DFT results

Calculations on Si2SeS3 (space group I41/acd) with r2SCAN yield a formation energy per atom of -0.69 eV/atom.